Simulation summary

With HSE06, we obtain for Cs3KSnO4 in P21/c a theoretical direct band gap of 4.05 eV and a theoretical SOC-corrected band gap of 4.02 eV.